zirconium monosilicide (Cmmm, no. 65) by LAK (remark: doubtful: it includes the strain energy of another functional's geometry) -> energy of formation -0.4 eV per atom [experimental value: ZrSi (phase not stated): formation enthalpy = -154.81 kJ/mol (298 K)]
ZrGeSi₂O₈ (Imm2, no. 44) by WC (remark: doubtful: it includes the strain energy of another functional's geometry) -> energy of formation -2.5 eV per atom
CsSn₄As₃ (P4/mmm, no. 123) by r²SCAN (remark: doubtful: it includes the strain energy of another functional's geometry) -> energy of formation 0.0 eV per atom
SrNbAsS₆ (P312, no. 149) by LDA -> energy of formation -0.8 eV per atom
CsCu₂Cl₃ (Cmcm, no. 63) by SevenNet-0 (machine-learned potential) -> energy of formation -1.0 eV per atom
NiBrI (R3m, no. 160) by MACE-MPA-0+D3(BJ) (machine-learned potential) -> energy of formation -0.5 eV per atom
Sr₂PbSnO₆ (P4/mmm, no. 123) by MACE-MPA-0 (machine-learned potential) -> energy of formation -2.0 eV per atom
Li₃AuCl₄ (I4/mmm, no. 139) by GGA-PBE -> energy of formation -1.3 eV per atom
Ag6Cl5I (Cmmm) by PET-OMat-S (machine-learned potential) -> energy of formation -0.5 eV per atom
Ge₂SbScO₅ (P3m1, no. 156) by LAK (remark: doubtful: it includes the strain energy of another functional's geometry) -> energy of formation -1.7 eV per atom
FePtMn (Imm2) by PBE+rVV10L (remark: not the ground state; doubtful: it includes the strain energy of another functional's geometry) -> energy of formation -0.1 eV per atom
lutetium scandium oxide (P2/m, no. 10) by RPBE (remark: doubtful: it includes the strain energy of another functional's geometry) -> energy of formation -3.2 eV per atom
Co16GeP5 (P-1) by GGA-PBE -> energy of formation -0.3 eV per atom
CuSnO₂ (I4mm, no. 107) by MACE-MPA-0 (machine-learned potential) -> energy of formation -1.0 eV per atom
Nb₂ZrPdSi₄ (Pm, no. 6) by rev-vdW-DF2 -> energy of formation -0.5 eV per atom
CsAg₂In₂As₃ (P4̄m2, no. 115) by SevenNet-0 (machine-learned potential) -> energy of formation -0.2 eV per atom